First-principles data

| compound | symmetry | case | method | remark | result |
|---|---|---|---|---|---|
| otherwise clean Si0.75Ge0.25(001)-2×1 | - | band of the Si-Cl stretch of Cl bonded to Si (one mode per cell) at the reacting site before the step Cl* + H* → HCl(g) (at neighbouring atoms of two dimers in one row (Si-Cl and Si-H)), cell area 2.4 nm² | r²SCAN+rVV10 | - | average bond length for the stretching mode 2.088 Å; longitudinal interatomic force constant (Cartesian IFC) of the bond 12.8 eV/Å² |
| isolated W adatom on strained Au(111) (in-plane εxx = εyy = −1.5%) | - | - | transition-state theory on r²SCAN+rVV10 | not checked against measurements; the adatom is metastable, as it's lower once it enters or rearranges the surface; only a scale, as the barrier is under 3 kT | hopping rate per path in the easiest direction at 25 °C 1.5e+11 s⁻¹; hopping rate per path in the easiest direction at 100 °C 2.5e+11 s⁻¹; hopping rate per path in the easiest direction at 250 °C 4.3e+11 s⁻¹; hopping rate per path in the easiest direction at 400 °C 5.9e+11 s⁻¹ |
| slab model of the orthorhombic Pca21 Hf₀.₅Zr₀.₅O₂ (100) surface (free-standing, 6 cation layers) | - | polar along c, Hf and Zr alternating plane by plane, 1×2 supercell, clean, 1 Be replacing Hf and 1 missing O per 51 Å² cell, dopants placed in the subsurface cation layer of the face that had the lower vacuum level prior to doping | r²SCAN on r²SCAN+rVV10 geometries | not checked against measurements; the doped film is only metastable | doping energy per Be atom, wurtzite BeO source and m-HfO₂ sink 1.389 eV per Be; ΔE_vac(doped) − ΔE_vac(undoped), both taken as the originally higher-E_vac face minus the originally lower one -0.26 eV |
| Ta 2-mer on clean Ge(100) reconstructed p(2×2) with buckled dimers | - | lowest energy found, reactions with the surface allowed | r²SCAN+rVV10 | an atom lies within the surface; the lowest form lies wholly beneath the top layer; it reacts with the surface, and a lower structure may well be missing | shortest Ta-Ta internuclear distance in the cluster 3.48 Å; Hirshfeld-partitioned net spin moment on the supported cluster 0.1 μ_B; metal–support adhesion energy of the whole cluster, with the free cluster held in its adsorbed shape (positive if bound) 13.00 eV |
| Ag grain boundary diffusion along the Σ9 (221)[1-10] symmetric tilt boundary in fcc Rh | - | - | r²SCAN | this method missed its lab check | E(substitutional Ag) − E(most stable Ag state there) 0.00 eV; excess energy of the Ag_Rh–V_Rh defect complex over the most favorable Ag state there 0.56 eV; ΔE_int for Ag (interstitial or interstitialcy, relative to the most stable Ag state there) 1.88 eV |
| amorphous oxide of In and Zn in the atomic ratio 2:1 | - | In atom (bonded to 5 O and 1 H; to 6 O without the defect; 1.91 Å from the defect) at an O vacancy holding one H (charge -1; as H on metal; the missing O was bonded to 3 In; nearest metals In at 1.8 Å, In at 2.0 Å, In at 3.0 Å, In at 3.5 Å and Zn at 3.5 Å) | r²SCAN | not checked against measurements; a learned potential made the glass; it may ionize in a larger cell; metals trap two of the electrons, and in HSE06 such forms are almost never as stable as charge +1; includes a lasting rearrangement of the glass; without the cell's charged background, about 0.2 eV higher per unit of positive charge; with the core hole its sign may differ | initial-state chemical shift of the In 1s binding energy from its mean in the defect-free film 0.35 eV; initial-state contribution to the In 1s binding energy shift, referenced to the same atom with no defect present 0.43 eV |
| acetic acid adsorbed on bare Si(111), with adatoms and rest atoms (2×2) | - | molecular adsorption, coverage 0.65 nm⁻² | r²SCAN+rVV10 | at best metastable, as a reacted form is lower in r2SCAN+rVV10; a bond of the surface opens; some Bader basins are ill defined | sum of the net atomic Bader charges over the adsorbate -1.49 e |
| α-quartz germanium dioxide | - | N_O–Al_Ge center, spin-1 center in the 0 charge state, symmetry close to C1 | HSE | such values missed their lab check; not corrected for spin contamination; values under 150 MHz may be the supercell's | spin-spin dipolar zero-field splitting parameter D 51463 MHz; magnitude of the zero-field splitting parameter E (spin-spin contribution only) 120 MHz |
| non-crystalline In–Ga–Zn oxide with [In]:[Ga]:[Zn] = 3:2:1 | - | O atom (bonded to 1 In and 2 Ga; 3.54 Å from the defect) at an O vacancy with one H 2.4 Å away (charge -1; as H on metal; the missing O was bonded to 1 In, 1 Ga and 2 Zn; the metals nearest to the vacant site are In at 1.7 Å, In at 1.9 Å, Ga at 2.5 Å, In at 2.5 Å and In at 3.4 Å) | r²SCAN | not checked against measurements; a learned potential made the glass; it may ionize in a larger cell; metals trap two of the electrons, and in HSE06 such forms are almost never as stable as charge +1; without the cell's charged background, about 0.2 eV higher per unit of positive charge; with the core hole its sign may differ | initial-state chemical shift of the O 1s binding energy from its mean in the defect-free film -0.04 eV; initial-state contribution to the O 1s binding energy shift, referenced to the same atom with no defect present -0.02 eV |
| the reaction Si2Cl6* → 2 SiCl3* on Ni/Si-terminated NiSi(111) precovered with 1.9 dmap per nm² | - | 1.54 nm² cell, dmap: 1-dimethylamino-2-propoxide | harmonic transition-state theory on r²SCAN+rVV10//rev-vdW-DF2 | the same calculation in rev-vdW-DF2 missed its lab check on clean surfaces' barriers; the layer has a lower arrangement that the search missed; only an estimate, as no saddle converged; may be too fast, as any rise to the separated fragments isn't counted | log10 of the rate constant of the forward reaction in s⁻¹ at 200 °C -3.7; log10 of the rate constant of the forward reaction in s⁻¹ at 300 °C -0.6; log10 of the rate constant of the forward reaction in s⁻¹ at 400 °C 1.6; log10(sr) at 300 °C, with sr the reactive sticking coefficient without blocking by the layer -13.0 |
| sapphire (alumina) | - | Cuᵢ–N_O center, charge +2, spin 1, about C1 symmetry, nucleus: Al with 5 O at 1.83 to 1.99 Å and 1 N at 2.03 Å, 3.65 Å from the atom with the most spin | PBEsol on HSE06 geometries | the isotropic part lacks core polarization | ²⁷Al Fermi contact coupling A_iso 7.30 MHz; ²⁷Al dipolar hyperfine coupling b (A∥ = a_iso + 2b) 1.50 MHz |
| a single Ir adatom at a B step (with a triangular microfacet) of Pd(111) | - | - | RPBE | the adatom is metastable, as it's lower once it enters or rearranges the surface; the slab's magnetism may be an artefact | energy at the lower step edge relative to the terrace -1.070 eV |
| a-Al₂O₃ on a-InGaZnO₄ | - | In atom (bonded to 4 O at 2.12 to 2.16 Å and 1 S at 2.55 Å; bonded to the added S; 0.7 Å into the amorphous Al2O3 from the interface) at an O vacancy with added S (charge 0; 1.6 Å into the amorphous InGaZnO4 from the interface) in a stack | HSE | one small model of the interface | ground-state In partial charge from intrinsic atomic orbitals 1.21 e |
| (101)-oriented alpha-cristobalite SiO₂ with 4.9 Q3 Si-OH surface sites per nm² | - | band of the bend of OH bonded to Si (mixed with the Si-O stretch of OH bonded to Si; motion of the slab's own bonds; the lower in wavenumber of 2 such; one mode per cell) at the reacting site after the step O-SiMe3* + [AlMe2(OiPr)]2 → O-Al2Me3(OiPr)2* + SiMe4 (earlier: SiMe3(NMe2) binds at O-H and loses NMe2 as HNMe2), cell area 1.6 nm² | rev-vdW-DF2 | such values missed their lab check in r2SCAN+rVV10; the product may have lower forms | harmonic frequency ω 865 1/cm |
| AlN (aluminum nitride) | - | Zn_Al–Zn_Al center, minimum-energy configuration at every charge state | DD-r²SCAN | not checked against measurements | relaxation volume ΔV_rel of the -1 charge state, Fermi energy at the valence band edge 7.7 Å3; Ω_rel for q = -1 with EF at the conduction-band minimum 0.7 Å3; rate of change of the formation energy with equibiaxial tensile strain in (001), charge -1, Fermi level at the top of the valence band -298 meV/%; strain derivative of the defect formation energy for uniaxial stress along [100] (tensile strain positive), charge state -1, EF at the VBM, minimum over defect orientations -110 meV/%; strain coefficient of the formation energy (tension positive) for uniaxial loading along [100] with free lateral relaxation, most positive over orientations, charge -1, Fermi level at EV -104 meV/% |
| RhAl | Pm-3m | dissolved Ru, rich limits set by the pure elements or spontaneous vacancies, ignoring other compounds | r²SCAN | this method missed its lab check | Q (V_Rh mechanism, equilibrium, Rh-rich, from the most stable site) 6.03 eV; Q (V_Rh mechanism, equilibrium, Al-rich, from the most stable site) 4.25 eV |